Simulation summary

compound, space group, system, functional, result
Ga3 Rh4 Sc1, R-3m, -, DFT-r2SCAN, bulk modulus B0 195 GPa
LaY3Ag2, P4/mmm, +2.4% uniaxial strain along [110], DFT-r2SCAN, electronic density of states near the Fermi level (within about 0.2 eV) 1.048 states/eV per atom; strain energy 2.905 meV atom⁻¹; stress along the uniaxial loading direction (positive for tension) 1.373 GPa
Ca1 O6 Rh2, P-31m, -, TM, spin polarization ratio near the Fermi energy -76.58 %; largest on-site spin moment 0.942 μ_B
LaNiRhSn2, P4/nmm, -, MS1, electronic density of states near the Fermi level (within about 0.2 eV) 0.464 states/eV per atom